Simulation summary

At the r2SCAN on r2SCAN+rVV10 geometries level, a surface O atom (bonded to 3 Hf, and to Hf of the adsorbate; 2.6 Å below the adsorbate-free surface's top heavy atom) beside the adsorbed product of the step O-H* + O-Hf(NEtMe)3* → (O)2Hf(NEtMe)2* + HNEtMe (earlier: Hf(NEtMe)4 binds at O-H and loses NEtMe as HNEtMe) on amorphous HfO2 with 6.7 OH groups/nm² (coverage 0.84 per nm²) (remark: one small patch, and a learned potential made the glass; the product may have lower forms) shows an initial-state Bader charge of O (no core hole) of -1.35 e and a Bader charge of O with the core hole (hole charge included) of -0.83 e.
According to DFT (r2SCAN), La on Zr's site next to a vacancy of O in ZrSiO4 [I41/amd] (charge -1, atom: O with 1 Si at 1.61 Å, 1 Zr at 2.17 Å and 1 La at 2.36 Å, 2.4 Å from the defect) (remark: the vacancy's electrons may be shared out unevenly) has a ground-state partial charge on oxygen from Bader analysis of -1.49 e and a Δq_Bader(O) relative to the pristine bulk of -0.01 e.
At the r2SCAN on r2SCAN+rVV10 geometries level, an O atom (bonded to C, and to Ti of the surface) of intact adsorbed MeCHO on hydroxylated anatase TiO2(001), with 4.7 terminal OH per nm² (coverage 0.78 per nm²) (remark: the real surface's full reconstruction is left out; at best metastable, as a reacted form is lower; less sure, as electrons probably drifted into a level that the hole pulls down) shows a Bader charge of O with the core hole (hole charge included) of -0.70 e and an adsorbate Bader electron gain in the core-hole state (overstates charge transfer) of 0.20.
At the r2SCAN on r2SCAN+rVV10 geometries level, a surface O atom (bonded to 3 Ti, and to In of the adsorbate; level with the adsorbate-free surface's top heavy atom; one of 2 alike) beside the adsorbed product of the step O-H* + InMe3 → O-InMe2* + CH4 on TiN(111) with a mixed O/OH termination (O:OH = 2:1) filling all sites of the next N layer (coverage 1.08 per nm²) (remark: an idealized termination; the product may have lower forms) shows an initial-state Bader charge of O (no core hole) of -1.30 e, a Bader charge of O with the core hole (hole charge included) of -0.84 e and a difference between the highest and lowest initial-state O 1s shifts of like atoms of 0.07 eV.
At the DFT (r2SCAN) level, Cu on Mg's site in MgO [Fm-3m] (charge -1, atom: O with 5 Mg at 2.00 to 2.08 Å and 1 Cu at 2.23 Å, 2.2 Å from the defect) shows a ground-state partial charge on oxygen from Bader analysis of -1.63 e and a Δq_Bader(O) relative to the pristine bulk of 0.04 e.
According to r2SCAN on r2SCAN+rVV10 geometries, a surface O atom (bonded to H, and to Si of the adsorbate; 1.9 Å above the adsorbate-free surface's top heavy atom) beside reacted SiH3(NMe2) (split into C2H7NSi (on Ir and O), H (on Ir) and OH (with O from the slab, with no bond to the surface)) on (2×2)-O_fcc/Ir(111) at θ_O = 0.25 (coverage 0.98 per nm²) (remark: other products may be lower) has an initial-state Bader charge of O (no core hole) of -1.44 e and a Bader charge of O with the core hole (hole charge included) of -0.91 e.
At the DFT (r2SCAN) level, an Al_Zr-Hf_Zr pair in baddeleyite (ZrO2) (charge -1) shows a Bader charge of one O atom 3.0 Å from the defect center of -1.36 e, a Bader charge of one O atom 3.1 Å from the defect center of -1.43 e, a mean Bader charge on 2 Zr atoms at 3.2 Å from the defect centre of 2.65 e, a partial charge q from Bader analysis of one O atom 3.3 Å away from the defect center, the lower in signed value of 2 types there of -1.42 e, a Bader charge on a single O atom at 3.3 Å from the defect centre, the higher of 2 distinct values there of -1.36 e and a Bader charge of one O atom 3.7 Å from the defect center of -1.36 e.
According to r2SCAN on r2SCAN+rVV10 geometries, an O atom (bonded to H and C, and to Ga of the surface; donating an H bond to N) of intact adsorbed iPrOH on bare GaN(10-10) (coverage 1.01 per nm²) (remark: at best metastable, as a reacted form is lower) has an initial-state Bader charge of O (no core hole) of -1.22 e, a Bader charge of O with the core hole (hole charge included) of -0.74 e and an adsorbate Bader electron gain in the core-hole state (overstates charge transfer) of 0.27.
According to DFT (r2SCAN), a Ti_Hf-Y_Hf pair in HfSiO4 [I4_1/amd] (charge -1) has a Bader charge of one O atom 1.2 Å from the defect center of -1.45 e, a Bader charge of one O atom 1.3 Å from the defect center of -1.44 e, a mean Bader charge on 2 O atoms at 2.6 Å from the defect centre of -1.44 e, a mean Bader charge on 2 O atoms at 2.8 Å from the defect centre of -1.50 e, a Bader charge of one O atom 3.1 Å from the defect center of -1.50 e and a Bader charge of one O atom 3.2 Å from the defect center of -1.45 e.
At the DFT (r2SCAN) level, a Sc_Si-O_i pair in 4H-SiC [P6_3mc] (4H polytype, charge -1, on the Si site with 4 C at 1.88 to 1.89 Å and the C site with 4 Si at 1.89 Å, atom: O with 1 C at 1.41 Å, 1 Si at 1.61 Å and 1 Sc at 2.00 Å, part of the defect) shows a ground-state partial charge on oxygen from Bader analysis of -1.43 e.
According to r2SCAN on r2SCAN+rVV10 geometries, an O atom (bonded to H and C, and to Pd of the surface) of intact adsorbed iPrOH on bare Pd(111) slab (coverage 0.95 per nm²) has an initial-state Bader charge of O (no core hole) of -1.15 e, a Bader charge of O with the core hole (hole charge included) of -0.78 e and an adsorbate Bader electron gain in the core-hole state (overstates charge transfer) of 0.38.
At the DFT (r2SCAN) level, a Sc_Hf-V_O pair in HfZrO4 [Pc] (polar orthorhombic phase, Hf and Zr in alternate (001) planes, charge +1, on the O site with 2 Hf at 2.04 to 2.13 Å and 1 Zr at 2.17 Å, atom: O with 1 Hf at 2.05 Å, 1 Sc at 2.13 Å and 1 Zr at 2.18 Å, 2.1 Å from the defect) shows a ground-state partial charge on oxygen from Bader analysis of -1.35 e and a Δq_Bader(O) relative to the pristine bulk of -0.03 e.
At the r2SCAN on r2SCAN+rVV10 geometries level, a surface O atom (bonded to 2 Ta, and to Ta of the adsorbate; 1.9 Å below the adsorbate-free surface's top heavy atom) beside the adsorbed product of the step O-H* + O-Ta(NMe2)4* → (O)2Ta(NMe2)3* + HNMe2 (earlier: Ta(NMe2)5 binds at O-H and loses NMe2 as HNMe2) on amorphous Ta2O5 with 4.7 OH groups/nm² (coverage 0.79 per nm²) (remark: one small patch, and a learned potential made the glass; the surface is metastable, as it has a lower form; the product may have lower forms) shows an initial-state Bader charge of O (no core hole) of -1.26 e and a Bader charge of O with the core hole (hole charge included) of -0.78 e.
At the r2SCAN on r2SCAN+rVV10 geometries level, a surface O atom (bonded to 3 Al; 2.5 Å below the adsorbate-free surface's top heavy atom; one of 2 alike) beside intact adsorbed acetic acid on hydroxylated α-Al2O3(1-102) surface with 4.1 terminal and 4.1 bridging OH groups per nm² (coverage 0.82 per nm²) (remark: a bond of the surface opens) shows an initial-state Bader charge of O (no core hole) of -1.64 e, a Bader charge of O with the core hole (hole charge included) of -0.92 e and a difference between the highest and lowest initial-state O 1s shifts of like atoms of 0.33 eV.
According to DFT (r2SCAN), O on S's site next to Ti on Mo's site in 2H-MoS2 [P63/mmc] (2H polytype, at the measured lattice, charge -2, atom: O with 1 Ti at 2.02 Å and 2 Mo at 2.06 Å, part of the defect) has a ground-state partial charge on oxygen from Bader analysis of -1.09 e.
According to r2SCAN on r2SCAN+rVV10 geometries, an O atom (in C2H5O; bonded to C, and to Y of the surface; accepting 2 H bonds from O) of reacted EtOH (split into C2H5O (on Y) and H (on O)) on hydroxylated bixbyite Y2O3(111) surface with 3.1 bridging OH groups per nm² (coverage 0.52 per nm²) (remark: other products may be lower) has an initial-state Bader charge of O (no core hole) of -1.31 e, a Bader charge of O with the core hole (hole charge included) of -0.75 e and an adsorbate Bader electron gain in the core-hole state (overstates charge transfer) of 0.20.
At the r2SCAN on r2SCAN+rVV10 geometries level, an O atom (in C10H24N3O3W; bonded to H and O; accepting 2 H bonds from O, donating an H bond to O) of the adsorbed product of the step O-W(NtBu)2(NMe2)* + O3 → O-W(NtBu)2(NMeCH2-OOOH)* (earlier: W(NtBu)2(NMe2)2 binds at O-H and loses NMe2 as HNMe2) on (101) surface of α-cristobalite SiO2 with a single-silanol density of 4.9 nm⁻² (coverage 0.61 per nm²) (remark: the product may have lower forms) shows an initial-state Bader charge of O (no core hole) of -0.70 e.
At the DFT (r2SCAN) level, a V_O-V_O pair in rhombohedral LaAlO3 (charge 0) (remark: the vacancy's electrons may be shared out unevenly) shows a mean Bader charge on 2 O atoms at 4.0 Å from the defect centre of -1.58 e.
At the DFT (r2SCAN) level, Ge on Ga's site next to Zn on Ga's site in beta-Ga2O3 [C2/m] (charge 0, on the Ga site with 4 O at 1.84 to 1.87 Å) shows a Bader charge of one O atom 3.3 Å from the defect center of -1.29 e, a Bader charge of one Ga atom 3.6 Å from the defect center of 1.99 e, a Bader charge of one O atom 3.7 Å from the defect center of -1.30 e, a Bader charge of one Ga atom 4.2 Å from the defect center of 1.99 e, a Bader charge of one O atom 4.2 Å from the defect center of -1.30 e and a Bader charge of one Ga atom 4.5 Å from the defect center of 1.91 e.
According to DFT (r2SCAN), interstitial O atom at a coherent twin interface on the (10-11) plane of Ru [P6_3/mmc] has a Bader charge of O at the lowest-energy site in the fault of -0.99 e, a nearest-neighbor distance of O at the most stable fault site of 1.919 Å, an oxygen Bader net charge away from the fault (bulk-like site) of -0.98 e, a dNN(O) far from the fault of 1.879 Å and a relaxation volume at a bulk-like site far from the fault plane of 11.0 Å³.
At the r2SCAN on r2SCAN+rVV10 geometries level, a surface O atom (bonded to H and 3 La, and to Zr of the adsorbate; donating an H bond to O; 0.1 Å below the adsorbate-free surface's top heavy atom) beside the adsorbed product of the step O-Zr(NMe2)3* + H2O → O-Zr(NMe2)2(OH)* + HNMe2 (earlier: Zr(NMe2)4 binds at O-H and loses NMe2 as HNMe2) on hydroxylated hexagonal La2O3(0001), with 10.0 OH per nm² (coverage 0.83 per nm²) (remark: one of several forms of this termination; the surface is metastable, as it has a lower form; the product may have lower forms; a little less sure, as it converged slowly) shows a Bader charge of O with the core hole (hole charge included) of -0.86 e.
At the r2SCAN on r2SCAN+rVV10 geometries level, an O atom (bonded to H and O, and to Zn of the surface; donating an H bond to O; one of 2 alike) of intact adsorbed H2O2 on hydroxylated wurtzite ZnO(0001), with 5.6 bridging OH per nm² (coverage 0.92 per nm²) (remark: the slab has an unscreened polarization field; at best metastable, as a reacted form is lower; a bond of the surface opens) shows an initial-state Bader charge of O (no core hole) of -0.69 e and a difference between the highest and lowest initial-state O 1s shifts of like atoms of 0.07 eV.
At the r2SCAN on r2SCAN+rVV10 geometries level, a surface O atom (bonded to 3 Cu, and to Si of the adsorbate; 0.3 Å above the adsorbate-free surface's top heavy atom) beside reacted Si2Cl6 (split into Cl4Si2 (on Cu and O) and 2 × Cl (on Cu)) on bare (111) face of Cu2O (coverage 0.81 per nm²) (remark: another termination may be more stable; the surface is metastable, as it has a lower form; other products may be lower; less sure, as electrons probably drifted into a level that the hole pulls down) shows a Bader charge of O with the core hole (hole charge included) of -0.90 e.
According to DFT (r2SCAN), an O atom (bonded to 2 Hf at 2.11 to 2.26 Å and 2 Zr at 2.20 to 2.32 Å; 2.7 Å from the defect's centre; 3.8 Å into the orthorhombic Hf0.5Zr0.5O2 from the electrode's outer plane that the polarization points towards) at an O vacancy (4.1 Å into the orthorhombic Hf0.5Zr0.5O2 from the electrode's outer plane that the polarization points towards) in a stack of W(001)/Hf0.5Zr0.5O2/W(001) heterostructure with Hf0.5Zr0.5O2 in the orthorhombic phase (remark: one small model of the interface) has a ground-state atoms-in-molecules (AIM) charge on O of -1.43 e and an occupancy gain of the atom carrying the core hole (states within about ±1 eV of EF) of 0.00.
According to r2SCAN on r2SCAN+rVV10 geometries, a surface O atom (bonded to 2 In, and to O of the adsorbate; 0.2 Å above the adsorbate-free surface's top heavy atom) beside adsorbed atomic O on bare bixbyite In2O3(111) (coverage 0.56 per nm²) (remark: a bond of the surface opens) has an initial-state Bader charge of O (no core hole) of -0.71 e and a Bader charge of O with the core hole (hole charge included) of -0.42 e.
According to r2SCAN on r2SCAN+rVV10 geometries, an O atom (bonded to C, and to Al of the surface; O-C 1.30 Å, O-surface Al 1.90 Å) of intact adsorbed CoCp(CO)2 on bare (10-10) face of AlN (coverage 1.08 per nm²) has an initial-state Bader charge of O (no core hole) of -1.33 e, a Bader charge of O with the core hole (hole charge included) of -0.79 e and an adsorbate Bader electron gain in the core-hole state (overstates charge transfer) of 0.30.